| crystal | symmetry | case | functional | remark | result |
|---|---|---|---|---|---|
| orthorhombic Ba₃ZnO₄ | Cmmm | - | HLE17 | doubtful | hole mass (harmonic mean over directions) 1.040 m_e |
| tetragonal Cr₄Ru | I4/m | +2% biaxial strain parallel to (001), zero out-of-plane strain | HSE06 | - | density of states within about 0.2 eV of the Fermi level 0.763 states/eV per atom; energy relative to the unstrained cell 19.88 meV/atom; mean in-plane stress, positive in tension 12.74 GPa |
| monoclinic ordered Na₀.₅Li₁.₅BeS₂ | Cm | - | PBEsol | - | static dielectric constant 17.4 |
| tetragonal ordered Mg₀.₅Zn₀.₅Ge₀.₅Si₀.₅P₂ | I-4 | - | r2SCAN | - | mean electronic relative permittivity 9.028; long-wavelength refractive index (mean over directions) 3.005 |